Calculated properties

| Compound | Space group | Case | Method | Remark | Result |
|---|---|---|---|---|---|
| wurtzite BP(11-20) surface | - | film thickness 14.4 Å | DFT (PBEsol) | doubtful: it includes the strain energy of another functional's geometry | surface energy γ 1.82 J/m^2 |
| HfNb3C2N2 | P-6m2 | S substituting for N, 1 in 8 | DFT (PBE) | doubtful | ΔE_sub 2.36 eV |